First-principles data

When SnS-type monolayer SnS (at +4% strain along the zigzag axis with the other axis held, in a form that is relaxed from a start with the two planes slid opposite ways, and the metals close together between the chalcogens, on the polar form's lattice) is calculated with r2SCAN+rVV10 (remark: not checked against measurements), the energy referenced to the polar state is 391.78 meV per 4-atom cell.